amorphous Al2O3 surface at a coverage of 7.2 OH per nm², Hf atom (bonded to 4 I, and to 3 O of the surface) of intact adsorbed HfI4, adsorbate coverage of 0.90 per nm² / r2SCAN ΔSCF on r2SCAN+rVV10 geometries (remark: its lab check passed, but had no case like this; one small patch, and a learned potential made the glass; the surface is metastable, as it has a lower form; its calibration, in a metal, may not carry over; a bond of the surface opens; less sure for a transition metal in a compound) / Hf 4f7/2 core-level binding energy (CLBE, from the surface's pre-adsorption vacuum level, aligned to one measured peak): 21.80 eV
gas-phase reaction SbF3 + NH3 → SbF2(NH2) + HF / transition-state theory on ωB97M-V//PBE0-D3(BJ) (remark: not checked against measurements; the saddle lies below the separated products; the barrier from the reactants' complex may be much higher) / log10 of the reaction frequency per molecule (s⁻¹) in 100 Pa of co-reactant at 200 °C: -0.9 / log10 of the reaction frequency per molecule (s⁻¹) in 100 Pa of co-reactant at 300 °C: -0.3 / log10 of the reaction frequency per molecule (s⁻¹) in 100 Pa of co-reactant at 400 °C: 0.2